Simulation summary

compound & space group & system & theory & result \\
\hline
Pt8Pd3Au & C2/m & - & EAM (force field) & Hill-averaged shear modulus G$_{H}$ 55.70 GPa; VRH Young's modulus 155.9 GPa; maximum zone-centre phonon frequency ω$_{max}$ of the modelled cell 194.2 1/cm; excess enthalpy over a mechanical mixture of I4/mmm Pt$_{2}$Pd and I4/mmm Pt$_{2}$Au -0.542 meV/atom; ν$_{H}$ 0.399; v$_{L}$ (polycrystal) 4.174 km s⁻¹ \\
AuPdSrSi$_{2}$ & I$\bar{4}$m2, tetragonal & uniaxially strained by +2.4% along [110], zero transverse strain & MACE-MPA-0 (machine-learned potential) & lowest optical phonon frequency at Γ (imaginary shown as negative) 48.30 1/cm \\